| compound | space group | case | experimental value | method | remark | result |
|---|---|---|---|---|---|---|
| CsGaRe2O6 | P4/mmm | +1.12% shear strain between [100] and [001] | - | DFT (PBEsol) | - | mean nearest-neighbor separation 1.985 Å; smallest first-neighbour distance of oxygen 1.869 Å; maximum distance from O to its first-shell neighbors 2.104 Å |
| farringtonite Mg3P2O8 | P21/c | +3% shear strain between [100] and [010] | - | DFT (PBE) | - | mean nearest-neighbor separation 1.654 Å; smallest first-neighbour distance of oxygen 1.542 Å; maximum distance from O to its first-shell neighbors 1.566 Å |
| Fe3Ni | Pm-3m | on the lattice of Fe3Pt | - | DFT (PBEsol) | - | mean nearest-neighbor separation 2.599 Å; Ni-site bond length averaged over the 12 nearest neighbours 2.599 Å |
| Te | Pm-3m | +3.38% shear strain between [100] and [001] | - | DFT-LDA | - | mean nearest-neighbor separation 3.131 Å; smallest first-neighbour distance of tellurium 3.131 Å; maximum distance from Te to its first-shell neighbors 3.131 Å |
| TiTaSi4 | P21/m | +1% biaxial strain in the (001) plane, other dimensions held | - | DFT-LDA | - | mean nearest-neighbor separation 2.500 Å; smallest first-neighbour distance of tantalum 2.615 Å; maximum distance from Ta to its first-shell neighbors 2.833 Å |
| Fe2PtPd3Ni2 | Amm2 | on the lattice of Fe2CoPd3Ni2 | - | DFT (PBEsol) | - | mean nearest-neighbor separation 2.521 Å; Pt-site bond length averaged over the 12 nearest neighbours 2.625 Å |
| Ti2IrCo2Al | Amm2 | +1.5% biaxial strain in the (100) plane, other dimensions held | - | DFT (PBEsol) | - | mean nearest-neighbor separation 2.540 Å; smallest first-neighbour distance of aluminum 2.588 Å; maximum distance from Al to its first-shell neighbors 2.820 Å |
| MnCl3 | P3212 | - | - | rVV10 | not the ground state | mean nearest-neighbor separation 2.302 Å; a-axis lattice constant 6.090 Å; Mn-site bond length averaged over the 6 nearest neighbours 2.414 Å |
| WIn2B2 | Imm2 | +2.25% shear strain between [100] and [010] | - | DFT (PBEsol) | - | mean nearest-neighbor separation 2.104 Å; smallest first-neighbour distance of boron 1.718 Å; maximum distance from B to its first-shell neighbors 1.718 Å |
| In4Ga3AlN8 | Pm | +4.5% shear strain between [001] and [010] | - | DFT (PBE) | - | mean nearest-neighbor separation 2.011 Å; smallest first-neighbour distance of indium 2.109 Å; maximum distance from In to its first-shell neighbors 2.241 Å |
| rock-salt NaF | - | +2% biaxial strain in the (001) plane, other dimensions held | - | DFT (r2SCAN) | - | mean nearest-neighbor separation 2.286 Å; smallest first-neighbour distance of sodium 2.286 Å; maximum distance from Na to its first-shell neighbors 2.331 Å |
| ZrS3 | P21/m | on the lattice of TiS3 | - | PBE+D3(BJ) | - | mean nearest-neighbor separation 2.315 Å; Zr-site bond length averaged over the 8 nearest neighbours 2.562 Å |
| MoTiS4 | - | sheet | - | DFT (PBEsol) | - | mean nearest-neighbor separation 2.392 Å; thickness d from the bottommost to the topmost atom 3.070 Å; a-axis lattice constant 3.187 Å; lattice parameter b 5.611 Å; Ti-site bond length averaged over the 6 nearest neighbours 2.412 Å |
| WZrTe4 | P-6m2 | on the lattice of WMoTe4 | - | rev-vdW-DF2 | - | mean nearest-neighbor separation 2.803 Å; Zr-site bond length averaged over the 6 nearest neighbours 2.873 Å |
| Rb3Bi2 | C2/c | on the lattice of Cs3Bi2 | - | DFT (PBEsol) | - | mean nearest-neighbor separation 3.521 Å; Rb-site bond length averaged over the 10 nearest neighbours 4.089 Å |
| HfZr2TiSi8 | Cm | +4.5% shear strain between [001] and [010] | - | DFT (PBE) | - | mean nearest-neighbor separation 2.520 Å; smallest first-neighbour distance of zirconium 2.660 Å; maximum distance from Zr to its first-shell neighbors 3.025 Å |
| Nb3WS4Se4 | - | sheet, +2% uniaxial strain in its plane, at right angles to a shortest lattice vector | - | DFT-LDA | - | mean nearest-neighbor separation 2.455 Å; thickness d from the bottommost to the topmost atom 3.312 Å; smallest first-neighbour distance of sulfur 2.397 Å; maximum distance from S to its first-shell neighbors 2.457 Å; resulting in-plane strain in the transverse direction -0.558 % |
| cubic BaF2 | Fm-3m | - | a = 6.194 Å (CaF2 type, powder, 300 K, X-ray diffraction) | DFT (PBEsol) | - | mean nearest-neighbor separation 2.670 Å; a-axis lattice constant 6.166 Å; Ba-site bond length averaged over the 8 nearest neighbours 2.670 Å |
| Cu6SnMoS8 | Pm | +1% biaxial strain in the (001) plane, other dimensions held | - | DFT (PBEsol) | - | mean nearest-neighbor separation 2.278 Å; smallest first-neighbour distance of tin 2.432 Å; maximum distance from Sn to its first-shell neighbors 2.440 Å |
| CdZnSSe | P3m1 | +2.25% shear strain between [0001] and [11-20] | - | DFT (PBE) | - | mean nearest-neighbor separation 2.485 Å; smallest first-neighbour distance of selenium 2.477 Å; maximum distance from Se to its first-shell neighbors 2.622 Å |
| Pb3S2Se | C2/m | +4.5% shear strain between [001] and [010] | - | DFT (PBE) | - | mean nearest-neighbor separation 3.007 Å; smallest first-neighbour distance of selenium 3.064 Å; maximum distance from Se to its first-shell neighbors 3.114 Å |
| MgZn3O4 | I-42m | +1.5% biaxial strain in the (001) plane, other dimensions held | - | DFT (PBE) | - | mean nearest-neighbor separation 2.013 Å; smallest first-neighbour distance of zinc 2.026 Å; maximum distance from Zn to its first-shell neighbors 2.026 Å |
| TaNbS8 | P422 | +1.2% shear strain between [100] and [001] | - | DFT (r2SCAN) | - | mean nearest-neighbor separation 2.244 Å; smallest first-neighbour distance of niobium 2.561 Å; maximum distance from Nb to its first-shell neighbors 2.577 Å |
| Na2AuAlCl6 | P4/mmm | on the lattice of Na2TlAlCl6 | - | DFT (PBEsol) | - | mean nearest-neighbor separation 2.661 Å; Au-site bond length averaged over the 6 nearest neighbours 2.784 Å |
| V3WO8 | P1 | on the lattice of Hf3WO8 | - | DFT (PBE) | - | mean nearest-neighbor separation 1.825 Å; V-site bond length averaged over the 7 nearest neighbours 2.215 Å |
| In3AlP2As2 | Cm | on the lattice of Ga3AlP2As2 | - | DFT (PBEsol) | - | mean nearest-neighbor separation 2.347 Å; In-site bond length averaged over the 4 nearest neighbours 2.440 Å |
| WMoSeTe3 | P3m1 | -2.4% biaxial strain in the (0001) plane, other dimensions held | - | rev-vdW-DF2 | - | mean nearest-neighbor separation 2.659 Å; smallest first-neighbour distance of tellurium 2.714 Å; maximum distance from Te to its first-shell neighbors 2.717 Å |
| AgCu3O2 | Cmce | +2% biaxial strain in the (001) plane, other dimensions held | - | DFT (r2SCAN) | - | mean nearest-neighbor separation 1.907 Å; smallest first-neighbour distance of oxygen 1.837 Å; maximum distance from O to its first-shell neighbors 1.838 Å |
| MoS2 | - | sheet, -0.8% uniaxial strain in its plane, at right angles to a shortest lattice vector | - | DFT (PBEsol) | - | mean nearest-neighbor separation 2.384 Å; thickness d from the bottommost to the topmost atom 3.124 Å; smallest first-neighbour distance of molybdenum 2.384 Å; maximum distance from Mo to its first-shell neighbors 2.391 Å; resulting in-plane strain in the transverse direction 0.191 % |
| La3AlB | Pm-3m | on the lattice of La3AlC | - | DFT (PBE) | - | mean nearest-neighbor separation 2.817 Å; B-site bond length averaged over the 6 nearest neighbours 2.601 Å |
| PbGeMo2Te6 | R3 | +3% biaxial strain in the (0001) plane, other dimensions held | - | rev-vdW-DF2 | - | mean nearest-neighbor separation 2.811 Å; smallest first-neighbour distance of lead 3.181 Å; maximum distance from Pb to its first-shell neighbors 3.737 Å |
| BaCaZr2O6 | P4/mmm | on the lattice of BaSrZr2O6 | - | DFT (PBEsol) | - | mean nearest-neighbor separation 2.238 Å; Ca-site bond length averaged over the 12 nearest neighbours 2.902 Å |